Calculations on CuFr$_{4}$Br$_{3}$ (space group Cmmm) with PBEsol yield a volume per atom of 48.9 A^3/atom. Calculations on a (100) slab of TcCoSr2O6 (space group #87) (8.2 Å slab) with r2SCAN (remark: not the ground state) yield a largest local magnetic moment (spin contribution) of 2.703 μ_B. With LDA, we obtain for the perovskite ZnGeO$_{3}$ (100) surface (space group Pnma) (10.1 Å thick) a computed minimum vertical band gap of 1.658 eV. With r2SCAN, we obtain for CuZrGe (space group P4/nmm) a mean density of states in a window of roughly ±0.4 eV centred on E$_{F}$ of 0.372 states/eV per atom. Calculations on a neutral titanium vacancy defect in ordered Zr$_{0.5}$Ti$_{0.5}$N (space group P$\bar{3}$m1) (periodic cell with 32 atoms) with PBEsol yield a mean density of states in a window of roughly ±0.4 eV centred on E$_{F}$ of 0.327 states/eV per atom. With HSE06, we obtain for the InCuAuTi (110) surface (space group F$\bar{4}$3m) (9.0 Å thick) a computed VBM–CBM gap of 0.00 eV. Calculations on the (110) surface of Ti5CrRh4 (space group P4/mmm) (4.2 Å film) with PBEsol (remark: doubtful) yield a mean density of states in a window of roughly ±0.2 eV centred on E$_{F}$ of 1.171 states/eV per atom. Calculations on a neutral beryllium vacancy defect (site 1 of 2) in CdBeMg$_{2}$S$_{4}$ (space group R3m) (periodic cell with 64 atoms) with HSE06 yield an average displacement of first-nearest-neighbor atoms away from the defect site of 0.329 angstrom and a largest atomic shift in the host crystal of 0.446 angstrom. Calculations on a silver-on-vanadium substitution in D022 Al$_{3}$V (space group I4/mmm) (site fraction 1/9) with PBEsol yield a mean density of states in a window of roughly ±0.4 eV centred on E$_{F}$ of 0.365 states/eV per atom. Calculations on the Nb$_{3}$HfC$_{2}$N$_{2}$ (010) surface (space group Cm) (7.7 Å thick) with PBEsol yield a mean density of states in a window of roughly ±0.2 eV centred on E$_{F}$ of 0.559 states/eV per atom. With HSEsol, we obtain for the (110) surface of MnCoGa (space group I4mm) (4.2 Å film) a computed VBM–CBM gap of 0.00 eV. With HSE06, we obtain for the IrTa$_{8}$ (110) surface (space group I4/mmm) (6.8 Å thick) a vacuum work function of 4.94 eV. With HSE06, we obtain for the (110) surface of Mn2Ag2AsS6 (space group C2/m) (5.1 Å film) (remark: not the ground state; doubtful: it includes the strain energy of another functional's geometry) a surface energy σ of 0.23 J/m^2. With r2SCAN+D3(BJ), we obtain for a (100) slab of Zn3SSeTe (space group #44) (8.1 Å slab) a computed VBM–CBM gap of 2.02 eV. With WC, we obtain for the ScSr$_{2}$SbO$_{6}$ (010) surface (space group P2$_{1}$/c) (5.7 Å thick) an E$_{vac}$ − E$_{VBM}$ of 4.67 eV. Calculations on the (100) surface of ScSbTe (space group I4/mmm) (6.2 Å film) with r2SCAN yield a vacuum work function of 4.77 eV. Calculations on HgPbSSe (space group P2/m) with PBEsol yield an E$_{f}$ of -0.23 eV per atom. With PET-OMAD-S (machine-learned potential), we obtain for CdGaSbSe (space group R3m) a volume per atom of 28.3 A^3/atom. With rev-vdW-DF2, we obtain for the Nb$_{2}$CSi (11$\bar{2}$0) surface (space group P6$_{3}$/mmc) (6.4 Å thick) (remark: doubtful: it includes the strain energy of another functional's geometry) a surface energy σ of 2.73 J/m^2. With PBEsol, we obtain for an yttrium-on-magnesium substitution in Mg$_{2}$C (space group Fm$\bar{3}$m) (site fraction 1/32) (remark: doubtful: the moment doesn't fit the electron count, so bands are partly filled on this k-mesh) a net spin magnetization integrated over the cell of 0.763 μ_B and a largest local magnetic moment (spin contribution) of 0.020 μ_B. With r2SCAN, we obtain for P substituting for S in AgInGeS4 (space group I-4) (1 in 20) a computed occupied-unoccupied gap of 0.855 eV. Calculations on Rh$_{3}$MnSc$_{2}$ (space group P$\bar{3}$m1) with PBEsol yield a B$_{0}$ of 165 GPa. Calculations on a neutral native strontium interstitial in Ga$_{2}$Ag$_{3}$Sr (space group P6/mmm) (36-atom host supercell, chemical potentials taken from the elemental phases) with HSE06 (remark: doubtful: it includes the strain energy of another functional's geometry) yield an E$_{f}$ of 2.39 eV. With r2SCAN+SOC, we obtain for the (100) surface of YRh2B2C (space group I4/mmm) (9.4 Å film) a surface energy σ of 2.02 J/m^2.